Simulation summary

Formula	Symmetry	Case	Method	Remark	Result	observed
MoNbSe<sub>3</sub>Te	P3m1, No. 156	biaxially strained by +1% in the (0001) plane	rev-vdW-DF2	-	average volume per atom 22.7 Å³/atom	-
Co<sub>2</sub>Ge<sub>2</sub>IrPd	P-6m2, No. 187	-	DFT (PBE)	-	calculated band gap 0.00 eV	-
ruthenium tetroxide (RuO<sub>4</sub>)	C2/c, No. 15	at 8 GPa	DFT-LDA	-	calculated minimum direct energy gap 2.122 eV	-
PSe<sub>4</sub>V	P-6m2, No. 187	-	DFT-LDA	-	magnetic moment 0.00 Bohr magnetons per atom	-
aluminum phosphide (AlP)	P6<sub>3</sub>mc, No. 186	in the AlAs lattice	DFT (PBEsol)	without LO-TO splitting	highest optical phonon frequency at Γ 378 cm^-1	-
MoS<sub>4</sub>W	P-6m2, No. 187	-	PBEsol+SOC	-	reciprocal of the direction-averaged inverse hole effective mass 0.671 m_e	-
Ac<sub>2</sub>SnZn	Fm-3m, No. 225	(001) in-plane biaxial strain of +1%, no out-of-plane cell relaxation	MACE-MPA-0 (machine-learned potential)	-	minimum optical phonon frequency ω<sub>min</sub> at the Γ point (imaginary modes negative) 67.84 cm^-1	-
B2 AuTi	Pm-3m, No. 221	-	TPSS	-	magnetic moment 0.50 Bohr magnetons per atom	-
Nb<sub>2</sub>W<sub>5</sub>	C2/m, No. 12	+2% strain along [100], no Poisson relaxation	MACE-MPA-0 (machine-learned potential)	-	E<sub>strain</sub> 8.894 meV per atom; uniaxial stress (+ tensile, − compressive) 8.275 GPa	-
KO<sub>2</sub>Sb	R-3m, No. 166	-	DFT (r2SCAN)	without LO-TO splitting	highest optical phonon frequency at Γ 391 cm^-1	-
CdO<sub>2</sub>Zn	R3m, No. 160	biaxially strained by -0.5% in the (11-20) plane	SevenNet-l3i5+D3(BJ) (machine-learned potential)	-	E<sub>strain</sub> 0.346 meV per atom; average in-plane stress (tensile positive) -0.772 GPa	-
BST50 (BaSrTi<sub>2</sub>O<sub>6</sub>)	Fm-3m, No. 225	shear strain of +1.5% between the [110] and [001] directions	DFT (PBE)	doubtful: the result may have an error that comes from the set-up or the analysis	conduction-band effective mass 0.61 m_e	-
indium arsenide (InAs)	-	biaxially strained by -1.2% in the (111) plane	B3PW91	-	calculated band gap 0.26 eV	unstrained InAs (zinc blende, F-43m): band gap 0.36 eV
Ag<sub>7</sub>CuO<sub>4</sub>	R-3m, No. 166	biaxially strained by -2% in the (10-10) plane	BLYP+D3(BJ)	-	E<sub>strain</sub> 0.045 meV per atom; average in-plane stress (tensile positive) -0.065 GPa	-
AlN<sub>5</sub>Sc<sub>4</sub>	R-3m, No. 166	-	PET-OMAD-S (machine-learned potential)	-	bulk modulus B<sub>0</sub> 208 GPa	-
Al<sub>2</sub>SSe	-	2D form	HSE06@PBE	doubtful	ionisation energy 6.48 eV	-